formula, symmetry, case, functional, aluminum-27 nuclear quadrupole coupling eQV_zz/h [MHz], η_Q, net spin within the atom's Voronoi cell [electrons], s contribution to the site's PAW-sphere spin magnetisation [electrons], l = 1 component of the spin population in the atom's PAW sphere [electrons], integrated d spin density inside the atomic PAW sphere [electrons]
wurtzite AlN, P63mc, "Ge on Al's site next to interstitial N, charge +1, spin 1/2, about Cs symmetry, nucleus: Al with 4 N at 1.84 to 1.88 Å, 2.54 Å from the atom with the most spin, mean of 2 alike", HSE, 10.1, 0.22, 0.025, 0.006, 0.017, 0.009